Calculated properties

When a vacancy–Mg defect pair (VO–MgAl) in rhombohedral lanthanum aluminum oxide (space group R-3c) (charge +1, atom: Mg with 5 O at 1.90 to 1.97 Å, part of the defect) is calculated with HSE06 ΔSCF on r2SCAN geometries (remark: such values missed their lab check, which had only other elements; the frozen core may make Mg's shifts 10 to 20% too large), the core-level Mg 2p binding-energy shift (relative to Mg on Al's site at charge -1) is 0.67 eV.

When Pt substituting for Mg (PtMg) in magnesium monoxide (charge +2, atom: Mg with 6 O at 2.05 to 2.14 Å, 3.0 Å from the defect) is calculated with HSE06 ΔSCF on r2SCAN geometries (remark: such values missed their lab check, which had only other elements; the frozen core may make Mg's shifts 10 to 20% too large), the core-level Mg 2p binding-energy shift (relative to the perfect crystal) is 0.83 eV.